First-principles data

compound; case; method; remark; solution energy (taking up bixbyite Y2O3 and H2O and giving off monoclinic HfO2) [eV per Y]
free-standing Hf0.5Zr0.5O2 slab (parent phase: polar orthorhombic Pca21, orientation: (001), cation layers: 6); polar axis c, Hf and Zr in alternate planes, 1×2 cell, with 2 × (OH⁻ added on the positive face and H⁺ added on the negative face), doped with 1 Y for Hf and 1 interstitial H per 53 Å² cell, dopants in the middle layers; r2SCAN on r2SCAN+rVV10 geometries; not checked against measurements; -0.039